DFT results

Q: What does r²SCAN give for the (021) surface of Na3Au2Bi3 (Cmcm)?
A: The work function Φ is 3.07 eV.

Q: What does r2SCAN+rVV10 give for the InZr$_{2}$Sc(100) surface (I4/mmm)?
A: The work function Φ is 3.72 eV.

Task: estimate the r²SCAN result for the Ta$_{5}$N$_{6}$(10$\bar{1}$2) surface (P6$_{3}$/mcm).
Answer: work function Φ 3.36 eV

Q: What does r²SCAN give for the (0001) surface of Zr5Ge3B (P63/mcm)?
A: The work function Φ is 3.24 eV.

Q: What does r²SCAN give for the Pt$_{3}$B$_{2}$(01$\bar{1}$2) surface (R$\bar{3}$c)?
A: The work function Φ is 5.28 eV.

Q: What does r²SCAN give for the (0001) surface of Sc2Al (P63/mmc)?
A: The work function Φ is 3.04 eV.

Q: What does r²SCAN give for the Au$_{5}$Sc$_{4}$Ca(001) surface (P4/mmm)?
A: The work function Φ is 2.46 eV.

Q: What does r2SCAN+rVV10 give for the (111) surface of Ba2MgAl7 (P-4m2)?
A: The work function Φ is 3.50 eV.

Q: What does r²SCAN give for the niobium iron antimonide half-Heusler(110) surface (non-spin-polarized)?
A: The work function Φ is 4.12 eV.

Q: What does PBEsol give for the Ti$_{2}$Te(011) surface (Pnma)?
A: The work function Φ is 3.54 eV.

Task: estimate the r²SCAN result for the AlAuV$_{6}$(210) surface (Pm$\bar{3}$).
Answer: work function Φ 4.21 eV

Task: estimate the r²SCAN result for the Ga$_{3}$ZnTi$_{2}$(151) surface (Cmmm).
Answer: work function Φ 4.21 eV

Task: estimate the r²SCAN result for the Al$_{5}$Pd$_{2}$Ac(103) surface (Immm).
Answer: work function Φ 3.93 eV

Task: estimate the r²SCAN result for the Pd$_{4}$Sr$_{3}$Sb$_{4}$(121) surface (Immm).
Answer: work function Φ 3.45 eV

Task: estimate the r²SCAN result for the Zr$_{2}$ScSi$_{2}$(111) surface (P4/mbm).
Answer: work function Φ 4.02 eV

Q: What does r²SCAN give for the Al$_{7}$Hf$_{6}$(01$\bar{1}$2) surface (R$\bar{3}$m)?
A: The work function Φ is 3.94 eV.

Task: estimate the r²SCAN result for the PtCa$_{3}$N(001) surface (Pnma).
Answer: work function Φ 2.57 eV

Q: What does r2SCAN+rVV10 give for the Pb$_{2}$NaSe$_{3}$(010) surface (Immm)?
A: The work function Φ is 4.97 eV.

Task: estimate the r²SCAN result for the (111) surface of CuPdS2 (Pmna).
Answer: work function Φ 5.45 eV

Q: What does r²SCAN give for the WTa$_{2}$(102) surface (I4/mmm)?
A: The work function Φ is 4.43 eV.

Q: What does r²SCAN give for the FeSbTe(11$\bar{1}$) surface (P2$_{1}$/c)?
A: The work function Φ is 4.75 eV.

Q: What does r²SCAN give for the CoZrSc$_{2}$(210) surface (Pnma) (non-spin-polarized)?
A: The work function Φ is 3.21 eV.

Q: What does PBEsol give for the Bi$_{3}$CuLa$_{5}$(11$\bar{2}$0) surface (P6$_{3}$/mcm)?
A: The work function Φ is 3.43 eV.

Q: What does r²SCAN give for the (11-22) surface of Sc5Si3 (P63/mcm)?
A: The work function Φ is 3.49 eV.

Task: estimate the PBEsol result for the PtTi$_{6}$Sb(111) surface (Pm$\bar{3}$).
Answer: work function Φ 3.52 eV

Task: estimate the r2SCAN+rVV10 result for the (01-12) Ho3SnSe2 surface (P-3m1, trigonal).
Answer: work function Φ 3.37 eV

Q: What does r²SCAN give for the CdAuCa(112) surface (Pnma)?
A: The work function Φ is 3.46 eV.

Q: What does r²SCAN give for the dicobalt boride(211) surface (I4/mcm)?
A: The work function Φ is 4.95 eV.

Q: What does r2SCAN+rVV10 give for the (131) surface of Rh2CuZn3 (Cmmm)?
A: The work function Φ is 4.73 eV.

Task: estimate the r²SCAN result for the PdRe$_{3}$(10$\bar{1}$0) surface (P6$_{3}$/mmc).
Answer: work function Φ 4.78 eV

Task: estimate the r²SCAN result for the (111) surface of Pd (Fm-3m).
Answer: work function Φ 5.23 eV
In experiments on it, the work function is 5.16 eV (single crystal, (111) face).

Task: estimate the r²SCAN result for the (001) surface of HfGa (Pbcm).
Answer: work function Φ 3.74 eV